DFT results

triclinic Ga3Sb3Te4Se2 (#2), lattice fixed to that of Ga3Bi3Te4Se2
functional: PBEsol
lowest optical phonon at the zone centre (negative if imaginary): -43.41 cm⁻¹

NiCuAl (Cmcm), -1.2% biaxial strain in the (010) plane
functional: PET-OMat-S (machine-learned potential)
lowest optical phonon at the zone centre (negative if imaginary): 65.88 cm⁻¹

cubic NaCaBi (#216)
functional: PBEsol
lowest optical phonon at the zone centre (negative if imaginary): 139.1 cm⁻¹
birefringence (extraordinary less ordinary index): 0.000

Cu2NiCo (P4/mmm)
functional: r²SCAN
lowest optical phonon at the zone centre (negative if imaginary): 172.1 cm⁻¹

ScZr2ZnN (P4/mmm)
functional: r²SCAN
lowest optical phonon at the zone centre (negative if imaginary): 131.3 cm⁻¹

rhombohedral Ba2CuZn (#160), under 1.5 GPa pressure
functional: r²SCAN
lowest optical phonon at the zone centre (negative if imaginary): 39.44 cm⁻¹

orthorhombic TiSi3C4 (#38)
functional: r²SCAN
lowest optical phonon at the zone centre (negative if imaginary): 199.2 cm⁻¹

monoclinic silver(II) fluoride (#14), under biaxial strain of +1% in the (001) plane, other dimensions fixed
functional: PET-OMat-S (machine-learned potential)
lowest optical phonon at the zone centre (negative if imaginary): 58.37 cm⁻¹

orthorhombic YAu (#63), lattice fixed to that of YPd
functional: SevenNet-l3i5 (machine-learned potential)
lowest optical phonon at the zone centre (negative if imaginary): 60.89 cm⁻¹

trigonal AlSiCN (#156), biaxially strained by -2.4% in the (0001) plane
functional: r²SCAN
lowest optical phonon at the zone centre (negative if imaginary): 253.5 cm⁻¹
mean electronic relative permittivity: 5.308
long-wavelength refractive index (mean over directions): 2.304
birefringence (extraordinary less ordinary index): 0.022

tetragonal LaRhSi (#129), lattice fixed to that of CaRhSi
functional: HSE06
lowest optical phonon at the zone centre (negative if imaginary): 101.2 cm⁻¹

tetragonal VGeAs (#107)
functional: optB88-vdW
lowest optical phonon at the zone centre (negative if imaginary): 133.8 cm⁻¹

tetragonal AuGaSe2 (#122), lattice fixed to that of AgGaSe2
functional: PBEsol
lowest optical phonon at the zone centre (negative if imaginary): -32.15 cm⁻¹

orthorhombic LaAgSi2 (#63)
functional: PBEsol
lowest optical phonon at the zone centre (negative if imaginary): 90.64 cm⁻¹

CMn2 (P-3m1), on the lattice of CV2
functional: MACE-MPA-0 (machine-learned potential)
lowest optical phonon at the zone centre (negative if imaginary): 168.3 cm⁻¹

rhombohedral NaZr2PTe2 (#166), lattice fixed to that of NaZr2AsTe2
functional: r²SCAN
lowest optical phonon at the zone centre (negative if imaginary): 74.14 cm⁻¹

Ga5As2Sb3 (R3m)
functional: MACE-MPA-0 (machine-learned potential)
lowest optical phonon at the zone centre (negative if imaginary): 32.56 cm⁻¹

CdHgZnSe3 (P3m1)
functional: PBEsol
lowest optical phonon at the zone centre (negative if imaginary): 23.34 cm⁻¹

monoclinic ordered Ga0.5Al0.5N (#12)
functional: PBEsol
lowest optical phonon at the zone centre (negative if imaginary): -253.5 cm⁻¹

monoclinic MgNbVO2F8 (#8), [100] axis strained uniaxially by +1.2%
functional: r2SCAN+D3(BJ)
lowest optical phonon at the zone centre (negative if imaginary): 43.59 cm⁻¹

tetragonal SrCa2LaNi (#123)
functional: HSE06
lowest optical phonon at the zone centre (negative if imaginary): 57.78 cm⁻¹

RbK2ReO4 (I-4), at 5 GPa
functional: r²SCAN
lowest optical phonon at the zone centre (negative if imaginary): 104.2 cm⁻¹
mean electronic relative permittivity: 3.144
long-wavelength refractive index (mean over directions): 1.773
birefringence (extraordinary less ordinary index): -0.109

rhombohedral Sr2AgO2Br (#166)
functional: r²SCAN
lowest optical phonon at the zone centre (negative if imaginary): 53.89 cm⁻¹
mean electronic relative permittivity: 3.631
long-wavelength refractive index (mean over directions): 1.905
birefringence (extraordinary less ordinary index): -0.021

MgBeGe2Sb4 (I-4)
functional: PBEsol
lowest optical phonon at the zone centre (negative if imaginary): 47.31 cm⁻¹

rhombohedral LuCoH6 (#166), lattice fixed to that of LaCoH6
functional: r²SCAN
lowest optical phonon at the zone centre (negative if imaginary): -297.5 cm⁻¹
mean electronic relative permittivity: 6.575
long-wavelength refractive index (mean over directions): 2.564
birefringence (extraordinary less ordinary index): 0.133

monoclinic Mg3ZnO2S2 (#5)
functional: r²SCAN
lowest optical phonon at the zone centre (negative if imaginary): 127.6 cm⁻¹
mean electronic relative permittivity: 3.963
long-wavelength refractive index (mean over directions): 1.991

InGa4PBi4 (R3m)
functional: r²SCAN
lowest optical phonon at the zone centre (negative if imaginary): 22.25 cm⁻¹

orthorhombic ScYPt2 (#38)
functional: PBEsol
lowest optical phonon at the zone centre (negative if imaginary): 74.77 cm⁻¹
electron-phonon coupling constant λ: 0.364
electrons' mean free path at 300 K: 5.925 nm

rhombohedral ordered Sn0.25Ge0.375Si0.375 (#160)
functional: LDA
lowest optical phonon at the zone centre (negative if imaginary): 45.19 cm⁻¹

tetragonal Ti4WPd3 (#123)
functional: PET-MAD-S 1.6 (machine-learned potential)
lowest optical phonon at the zone centre (negative if imaginary): 64.58 cm⁻¹

trigonal antimony sulfochloride (#156)
functional: r2SCAN+D3(BJ)
lowest optical phonon at the zone centre (negative if imaginary): 85.37 cm⁻¹

GaAuBi2 (R3m), at 1.5 GPa
functional: PET-MAD-S 1.6 (machine-learned potential)
lowest optical phonon at the zone centre (negative if imaginary): 27.69 cm⁻¹